Calculated properties

## CaMg5Au in #63
DFT (r2SCAN) results
magnetic moment: 0.0 μB/atom

## Cd4Sb3As in #4, temperature: 300
r2SCAN+rVV10 results
lattice thermal conductivity along c at 300 K by the Boltzmann equation in r2SCAN: 0.83 W/(m K)

## Sb(BO3)(TeO3) in #143
r2SCAN+rVV10 results
density: 5.31 g/cm³
energy above competing phases: 21 meV/atom
cohesive energy: 4.86 eV/atom

## Li3Pd2Be13 in P-6m2, (10-12) surface
DFT (r2SCAN) results
surface energy: 1.9 J/m2